Calculated properties

- antiperovskite Y3InC, r2SCAN structure: PBEsol + Boltzmann transport with a constant mean free path (remark: not checked against measurements; its Fermi surface is small, so slight doping could change this greatly) three-axis average of the transverse orbital MR at a field-mean free path product of 100 T nm 7.4 %, three-axis average of the transverse orbital MR at a field-mean free path product of 1000 T nm 190 %, orbital magnetoresistance with field parallel to current (average of three axes, B times mean free path = 100 T nm) 0.87 %, orbital magnetoresistance with field parallel to current (average of three axes, B times mean free path = 1000 T nm) 5.8 %
- Heusler Ni2ZrIn, r2SCAN structure: r²SCAN + Boltzmann transport with a constant mean free path (remark: not checked against measurements) three-axis average of the transverse orbital MR at a field-mean free path product of 100 T nm 1.5 %, three-axis average of the transverse orbital MR at a field-mean free path product of 1000 T nm 43 %, orbital magnetoresistance with field parallel to current (average of three axes, B times mean free path = 100 T nm) 1.1 %, orbital magnetoresistance with field parallel to current (average of three axes, B times mean free path = 1000 T nm) 17 %
- Zr5RuSb3 [#193], r2SCAN structure: r²SCAN + Boltzmann transport with a constant mean free path (remark: not checked against measurements) three-axis average of the transverse orbital MR at a field-mean free path product of 100 T nm 6.5 %, three-axis average of the transverse orbital MR at a field-mean free path product of 1000 T nm 120 %, orbital magnetoresistance with field parallel to current (average of three axes, B times mean free path = 100 T nm) 4.0 %, orbital magnetoresistance with field parallel to current (average of three axes, B times mean free path = 1000 T nm) 44 %
- fcc elemental lead, r2SCAN structure: r²SCAN + Boltzmann transport with a constant mean free path (remark: not checked against measurements) three-axis average of the transverse orbital MR at a field-mean free path product of 100 T nm 0.28 %, three-axis average of the transverse orbital MR at a field-mean free path product of 1000 T nm 16 %, orbital magnetoresistance with field parallel to current (average of three axes, B times mean free path = 100 T nm) 0.17 %, orbital magnetoresistance with field parallel to current (average of three axes, B times mean free path = 1000 T nm) 11 %
- KC8 [Fddd], r2SCAN structure, axes a < b < c: PBEsol + Boltzmann transport with a constant mean free path (remark: not checked against measurements) three-axis average of the transverse orbital MR at a field-mean free path product of 100 T nm 2.1 %, three-axis average of the transverse orbital MR at a field-mean free path product of 1000 T nm 63 %, orbital magnetoresistance with field parallel to current (average of three axes, B times mean free path = 100 T nm) 1.3 %, orbital magnetoresistance with field parallel to current (average of three axes, B times mean free path = 1000 T nm) 28 %
- YRh3Si2 [Imma], r2SCAN structure, axes c < a < b: r²SCAN + Boltzmann transport with a constant mean free path (remark: not checked against measurements) three-axis average of the transverse orbital MR at a field-mean free path product of 100 T nm 2.2 %, three-axis average of the transverse orbital MR at a field-mean free path product of 1000 T nm 70 %, orbital magnetoresistance with field parallel to current (average of three axes, B times mean free path = 100 T nm) 0.81 %, orbital magnetoresistance with field parallel to current (average of three axes, B times mean free path = 1000 T nm) 14 %
- Ni3Sn [#194], r2SCAN structure: r²SCAN + Boltzmann transport with a constant mean free path (remark: not checked against measurements) three-axis average of the transverse orbital MR at a field-mean free path product of 100 T nm 1.2 %, three-axis average of the transverse orbital MR at a field-mean free path product of 1000 T nm 32 %, orbital magnetoresistance with field parallel to current (average of three axes, B times mean free path = 100 T nm) 0.63 %, orbital magnetoresistance with field parallel to current (average of three axes, B times mean free path = 1000 T nm) 14 %
- Zr2NiP2 [#194], r2SCAN structure: HSE06 + Boltzmann transport with a constant mean free path (remark: not checked against measurements) three-axis average of the transverse orbital MR at a field-mean free path product of 100 T nm 3.2 %, three-axis average of the transverse orbital MR at a field-mean free path product of 1000 T nm 98 %, orbital magnetoresistance with field parallel to current (average of three axes, B times mean free path = 100 T nm) 1.3 %, orbital magnetoresistance with field parallel to current (average of three axes, B times mean free path = 1000 T nm) 16 %
- AgCd [#221], r2SCAN structure: LAK + Boltzmann transport with a constant mean free path (remark: not checked against measurements; the lattice has imaginary phonons at 295 K in one or more functionals) three-axis average of the transverse orbital MR at a field-mean free path product of 100 T nm 0.72 %, three-axis average of the transverse orbital MR at a field-mean free path product of 1000 T nm 18 %, orbital magnetoresistance with field parallel to current (average of three axes, B times mean free path = 100 T nm) 0.18 %, orbital magnetoresistance with field parallel to current (average of three axes, B times mean free path = 1000 T nm) 6.7 %
- Sr3Al2Sn2 [Immm], r2SCAN structure, axes a < b < c: r²SCAN+SOC + Boltzmann transport with a constant mean free path (remark: not checked against measurements) three-axis average of the transverse orbital MR at a field-mean free path product of 100 T nm 0.64 %, three-axis average of the transverse orbital MR at a field-mean free path product of 1000 T nm 33 %, orbital magnetoresistance with field parallel to current (average of three axes, B times mean free path = 100 T nm) 0.25 %, orbital magnetoresistance with field parallel to current (average of three axes, B times mean free path = 1000 T nm) 9.8 %
- ScIr3B4 [#176], r2SCAN structure: r²SCAN + Boltzmann transport with a constant mean free path (remark: not checked against measurements) three-axis average of the transverse orbital MR at a field-mean free path product of 100 T nm 2.9 %, three-axis average of the transverse orbital MR at a field-mean free path product of 1000 T nm 95 %, orbital magnetoresistance with field parallel to current (average of three axes, B times mean free path = 100 T nm) 0.83 %, orbital magnetoresistance with field parallel to current (average of three axes, B times mean free path = 1000 T nm) 13 %
- SrPtGe3 [I4mm], r2SCAN structure: PBEsol + Boltzmann transport with a constant mean free path (remark: not checked against measurements) three-axis average of the transverse orbital MR at a field-mean free path product of 100 T nm 1.7 %, three-axis average of the transverse orbital MR at a field-mean free path product of 1000 T nm 40 %, orbital magnetoresistance with field parallel to current (average of three axes, B times mean free path = 100 T nm) 0.70 %, orbital magnetoresistance with field parallel to current (average of three axes, B times mean free path = 1000 T nm) 14 %
- TaRhSi [#62], r2SCAN structure, axes b < a < c: HSE06 + Boltzmann transport with a constant mean free path (remark: not checked against measurements) three-axis average of the transverse orbital MR at a field-mean free path product of 100 T nm 2.5 %, three-axis average of the transverse orbital MR at a field-mean free path product of 1000 T nm 95 %, orbital magnetoresistance with field parallel to current (average of three axes, B times mean free path = 100 T nm) 1.0 %, orbital magnetoresistance with field parallel to current (average of three axes, B times mean free path = 1000 T nm) 28 %
- BaNi2P2 [I4/mmm], r2SCAN structure: r²SCAN + Boltzmann transport with a constant mean free path (remark: not checked against measurements) three-axis average of the transverse orbital MR at a field-mean free path product of 100 T nm 0.96 %, three-axis average of the transverse orbital MR at a field-mean free path product of 1000 T nm 34 %, orbital magnetoresistance with field parallel to current (average of three axes, B times mean free path = 100 T nm) 0.25 %, orbital magnetoresistance with field parallel to current (average of three axes, B times mean free path = 1000 T nm) 9.8 %
- LuGe2 [#63], r2SCAN structure, axes c < a < b: HSE06 + Boltzmann transport with a constant mean free path (remark: not checked against measurements) three-axis average of the transverse orbital MR at a field-mean free path product of 100 T nm 2.0 %, three-axis average of the transverse orbital MR at a field-mean free path product of 1000 T nm 46 %, orbital magnetoresistance with field parallel to current (average of three axes, B times mean free path = 100 T nm) 0.93 %, orbital magnetoresistance with field parallel to current (average of three axes, B times mean free path = 1000 T nm) 19 %
- ZrCd [#129], r2SCAN structure: LAK + Boltzmann transport with a constant mean free path (remark: not checked against measurements) three-axis average of the transverse orbital MR at a field-mean free path product of 100 T nm 1.2 %, three-axis average of the transverse orbital MR at a field-mean free path product of 1000 T nm 45 %, orbital magnetoresistance with field parallel to current (average of three axes, B times mean free path = 100 T nm) 0.69 %, orbital magnetoresistance with field parallel to current (average of three axes, B times mean free path = 1000 T nm) 17 %
- CaZnPb [#194], r2SCAN structure: PBEsol + Boltzmann transport with a constant mean free path (remark: not checked against measurements) three-axis average of the transverse orbital MR at a field-mean free path product of 100 T nm 4.1 %, three-axis average of the transverse orbital MR at a field-mean free path product of 1000 T nm 110 %, orbital magnetoresistance with field parallel to current (average of three axes, B times mean free path = 100 T nm) 0.80 %, orbital magnetoresistance with field parallel to current (average of three axes, B times mean free path = 1000 T nm) 11 %
- CaZnGe [#194], r2SCAN structure: PBEsol + Boltzmann transport with a constant mean free path (remark: not checked against measurements) three-axis average of the transverse orbital MR at a field-mean free path product of 100 T nm 2.6 %, three-axis average of the transverse orbital MR at a field-mean free path product of 1000 T nm 120 %, orbital magnetoresistance with field parallel to current (average of three axes, B times mean free path = 100 T nm) 0.44 %, orbital magnetoresistance with field parallel to current (average of three axes, B times mean free path = 1000 T nm) 6.7 %
- Hf5Pd9P7 [Amm2], r2SCAN structure, axes a < c < b: HSE06 + Boltzmann transport with a constant mean free path (remark: not checked against measurements) three-axis average of the transverse orbital MR at a field-mean free path product of 100 T nm 2.7 %, three-axis average of the transverse orbital MR at a field-mean free path product of 1000 T nm 73 %, orbital magnetoresistance with field parallel to current (average of three axes, B times mean free path = 100 T nm) 1.0 %, orbital magnetoresistance with field parallel to current (average of three axes, B times mean free path = 1000 T nm) 21 %
- anyuiite (AuPb2), r2SCAN structure: HSE06 + Boltzmann transport with a constant mean free path (remark: not checked against measurements) three-axis average of the transverse orbital MR at a field-mean free path product of 100 T nm 2.0 %, three-axis average of the transverse orbital MR at a field-mean free path product of 1000 T nm 44 %, orbital magnetoresistance with field parallel to current (average of three axes, B times mean free path = 100 T nm) 1.1 %, orbital magnetoresistance with field parallel to current (average of three axes, B times mean free path = 1000 T nm) 25 %
- YB2C2 [#127], r2SCAN structure: r²SCAN + Boltzmann transport with a constant mean free path (remark: not checked against measurements) three-axis average of the transverse orbital MR at a field-mean free path product of 100 T nm 0.52 %, three-axis average of the transverse orbital MR at a field-mean free path product of 1000 T nm 18 %, orbital magnetoresistance with field parallel to current (average of three axes, B times mean free path = 100 T nm) 0.20 %, orbital magnetoresistance with field parallel to current (average of three axes, B times mean free path = 1000 T nm) 7.9 %
- Lu3Ir [Pnma], r2SCAN structure, axes c < a < b: r²SCAN+SOC + Boltzmann transport with a constant mean free path (remark: not checked against measurements) three-axis average of the transverse orbital MR at a field-mean free path product of 100 T nm 3.9 %, three-axis average of the transverse orbital MR at a field-mean free path product of 1000 T nm 100 %, orbital magnetoresistance with field parallel to current (average of three axes, B times mean free path = 100 T nm) 1.5 %, orbital magnetoresistance with field parallel to current (average of three axes, B times mean free path = 1000 T nm) 23 %
- SrPdIn4 [Cmcm], r2SCAN structure, axes a < c < b: LAK + Boltzmann transport with a constant mean free path (remark: not checked against measurements) three-axis average of the transverse orbital MR at a field-mean free path product of 100 T nm 3.7 %, three-axis average of the transverse orbital MR at a field-mean free path product of 1000 T nm 72 %, orbital magnetoresistance with field parallel to current (average of three axes, B times mean free path = 100 T nm) 1.4 %, orbital magnetoresistance with field parallel to current (average of three axes, B times mean free path = 1000 T nm) 21 %
- ScOsB2 [#62], r2SCAN structure, axes b < a < c: r²SCAN + Boltzmann transport with a constant mean free path (remark: not checked against measurements) three-axis average of the transverse orbital MR at a field-mean free path product of 100 T nm 1.9 %, three-axis average of the transverse orbital MR at a field-mean free path product of 1000 T nm 49 %, orbital magnetoresistance with field parallel to current (average of three axes, B times mean free path = 100 T nm) 1.2 %, orbital magnetoresistance with field parallel to current (average of three axes, B times mean free path = 1000 T nm) 19 %
- ScNiB4 [Pbam], r2SCAN structure, axes c < a < b: PBEsol + Boltzmann transport with a constant mean free path (remark: not checked against measurements) three-axis average of the transverse orbital MR at a field-mean free path product of 100 T nm 2.5 %, three-axis average of the transverse orbital MR at a field-mean free path product of 1000 T nm 63 %, orbital magnetoresistance with field parallel to current (average of three axes, B times mean free path = 100 T nm) 1.4 %, orbital magnetoresistance with field parallel to current (average of three axes, B times mean free path = 1000 T nm) 24 %
- sudburyite (palladium monoantimonide) [#194], r2SCAN structure: r²SCAN+SOC + Boltzmann transport with a constant mean free path (remark: not checked against measurements) three-axis average of the transverse orbital MR at a field-mean free path product of 100 T nm 1.3 %, three-axis average of the transverse orbital MR at a field-mean free path product of 1000 T nm 38 %, orbital magnetoresistance with field parallel to current (average of three axes, B times mean free path = 100 T nm) 0.56 %, orbital magnetoresistance with field parallel to current (average of three axes, B times mean free path = 1000 T nm) 12 %
- beta1-NiZn [P4/mmm], r2SCAN structure: PBEsol + Boltzmann transport with a constant mean free path (remark: not checked against measurements) three-axis average of the transverse orbital MR at a field-mean free path product of 100 T nm 0.47 %, three-axis average of the transverse orbital MR at a field-mean free path product of 1000 T nm 16 %, orbital magnetoresistance with field parallel to current (average of three axes, B times mean free path = 100 T nm) 0.087 %, orbital magnetoresistance with field parallel to current (average of three axes, B times mean free path = 1000 T nm) 2.1 %
- Ti2TlC MAX phase, r2SCAN structure: PBEsol + Boltzmann transport with a constant mean free path (remark: not checked against measurements) three-axis average of the transverse orbital MR at a field-mean free path product of 100 T nm 1.1 %, three-axis average of the transverse orbital MR at a field-mean free path product of 1000 T nm 36 %, orbital magnetoresistance with field parallel to current (average of three axes, B times mean free path = 100 T nm) 0.18 %, orbital magnetoresistance with field parallel to current (average of three axes, B times mean free path = 1000 T nm) 4.1 %
- Lu6MoSb2 [#189], r2SCAN structure: LAK + Boltzmann transport with a constant mean free path (remark: not checked against measurements; without dispersion, so weakly bound layers or chains may lie too far apart) three-axis average of the transverse orbital MR at a field-mean free path product of 100 T nm 4.2 %, three-axis average of the transverse orbital MR at a field-mean free path product of 1000 T nm 170 %, orbital magnetoresistance with field parallel to current (average of three axes, B times mean free path = 100 T nm) 1.6 %, orbital magnetoresistance with field parallel to current (average of three axes, B times mean free path = 1000 T nm) 27 %
- Li2CdPb [#216], r2SCAN structure: HSE06 + Boltzmann transport with a constant mean free path (remark: not checked against measurements; the lattice has imaginary phonons at 295 K in one or more functionals) three-axis average of the transverse orbital MR at a field-mean free path product of 100 T nm 4.2 %, three-axis average of the transverse orbital MR at a field-mean free path product of 1000 T nm 160 %, orbital magnetoresistance with field parallel to current (average of three axes, B times mean free path = 100 T nm) 3.6 %, orbital magnetoresistance with field parallel to current (average of three axes, B times mean free path = 1000 T nm) 73 %
- LaRhIn5 [#123], r2SCAN structure: PBEsol + Boltzmann transport with a constant mean free path (remark: not checked against measurements) three-axis average of the transverse orbital MR at a field-mean free path product of 100 T nm 2.4 %, three-axis average of the transverse orbital MR at a field-mean free path product of 1000 T nm 48 %, orbital magnetoresistance with field parallel to current (average of three axes, B times mean free path = 100 T nm) 0.82 %, orbital magnetoresistance with field parallel to current (average of three axes, B times mean free path = 1000 T nm) 13 %
- ZrNiBi [F-43m], r2SCAN structure: HSE06 + Boltzmann transport with a constant mean free path (remark: not checked against measurements) three-axis average of the transverse orbital MR at a field-mean free path product of 100 T nm 0.39 %, three-axis average of the transverse orbital MR at a field-mean free path product of 1000 T nm 9.8 %, orbital magnetoresistance with field parallel to current (average of three axes, B times mean free path = 100 T nm) 0.32 %, orbital magnetoresistance with field parallel to current (average of three axes, B times mean free path = 1000 T nm) 6.1 %